formula & case & theory & result \\
\hline
GaInS$_2$ & neutral Ga vacancy (VGa) in a sheet, 36-atom supercell & HSE06 & theoretical widest gap near the Fermi level 1.910 eV; theoretical gap between filled and empty levels 0.173 eV; largest spin moment on one atom 0.069 μB \\
Al4TeSeS2 & v_S[0] defect (site 2 of 2) in a sheet, 32-atom cell & r2SCAN & theoretical widest gap near the Fermi level 1.276 eV; theoretical gap between filled and empty levels 1.276 eV \\